Computed values

- hafnium niobium carbide (Hf₄NbC₅) [C2/m], scandium at the hafnium position (ScHf) (site 1 of 2), 1 of 12 replaced: HISS density of states N(E) averaged over approximately EF ± 0.4 eV 0.137 states/eV per atom
- Al1 As4 In6 P3 [Cm], silicon at the arsenic position (SiAs) (site 4 of 4), 1 of 12 replaced: MS1 density of states N(E) averaged over approximately EF ± 0.4 eV 0.403 states/eV per atom
- cobalt nickel germanide (Co₃NiGe₈) [C2]: r2SCAN density of states N(E) averaged over approximately EF ± 0.4 eV 0.323 states/eV per atom
- Zr6PtPd [Pm-3], neutral Zr-on-Pd antisite, 32-atom cell: PBEsol density of states N(E) averaged over approximately EF ± 0.4 eV 1.156 states/eV per atom
- Ag₇Sn intermetallic [Immm]: PBEsol density of states N(E) averaged over approximately EF ± 0.4 eV 0.259 states/eV per atom
- Ti2Ta2GeSi [P4mm], neutral Ge vacancy, 24-atom cell: PBEsol density of states N(E) averaged over approximately EF ± 0.4 eV 0.744 states/eV per atom
- Fr5 O2 Po1 Pt1 [P4/mmm], neutral vacant oxygen site (VO), simulation box of 36 atoms: r2SCAN (remark: doubtful: the average over energy may be far from the value at the Fermi level itself, and can even change the other way) density of states N(E) averaged over approximately EF ± 0.4 eV 0.513 states/eV per atom
- hafnium titanium niobium nitride (HfTi₄NbN₆) [Pm]: HSE03 density of states N(E) averaged over approximately EF ± 0.4 eV 0.327 states/eV per atom